Simulation summary

According to PBEsol on HSE06 geometries, Y_Hf-Zr_Hf in monoclinic hafnium oxide (P2_1/c, no. 14) (charge +1, spin 1, about C1 symmetry, nucleus: Zr with 7 O at 2.00 to 2.27 Å, part of the defect, 3.65 Å from the atom with the most spin) has a net unpaired spin inside the atomic Voronoi polyhedron of -0.002 electrons.